DFT results

beta-nickel monoaluminide, uniaxial [110] strain of +1% by DFT (PBEsol) -> density of states within about 0.2 eV of the Fermi energy 0.412 states/eV per atom, average band velocity magnitude at E_F 7.060 10⁵ m/s, elastic strain energy 0.968 meV/atom, uniaxial stress (+ tensile, − compressive) 2.619 GPa